{"compound": "Mg2GeSe4", "space_group": "Fd-3m", "system": "at 4.5 GPa", "observed": "Mg2GeSe4 (orthorhombic, Pnma) at ambient pressure: band gap 2.02 eV (single crystal)", "method": "hybrid DFT (HSE06)", "computed minimum direct band gap [eV]": 0.328}